Simulation summary

Q: What does r2SCAN ΔSCF on r2SCAN+rVV10 geometries give for a Mo atom (in C6H16MoN3; bonded to 3 N, and to O of the surface) of the adsorbed product of the step O-Mo(NtBu)2(NMe2)* → O-Mo(NtBu)(NMe2)(NH)* + Me2C=CH2 (earlier: Mo(NtBu)2(NMe2)2 binds at O-H and loses NMe2 as HNMe2) on silanol-terminated SiO2 (α-cristobalite, (101) face) with 4.9 single ≡Si–OH sites per nm² (surface coverage 0.61 nm⁻²) (remark: not checked against measurements; the product may have lower forms; less sure for a transition metal in a compound)?
A: The core-level Mo 3d5/2 binding-energy shift (relative to Mo bonded to 4 N in gaseous Mo(NtBu)2(NMe2)2) is 1.38 eV, the initial-state part of the Mo 3d5/2 shift (relative to Mo bonded to 4 N in gaseous Mo(NtBu)2(NMe2)2) is 1.64 eV and the final-state (screening) part of the Mo 3d5/2 shift (relative to Mo bonded to 4 N in gaseous Mo(NtBu)2(NMe2)2) is -0.26 eV.